Q: What does LDA give for NbVNi4 [Pmmn]?
A: The average DOS within approximately ±0.4 eV of the Fermi level is 0.800 states/eV per atom.

Q: What does HSE06 give for Co3IrY2 [R-3m, #166]?
A: The volume is 16.9 Å³ per atom.

Task: estimate the PBEsol+U result for BCaPd3 [Pm-3m, #221].
Answer: average DOS within approximately ±0.2 eV of the Fermi level 0.719 states/eV per atom

Task: estimate the r2SCAN result for Bi2Sb6Sn3 [R3m, #160] (at a pressure of 1 GPa).
Answer: volumetric change -2.343 %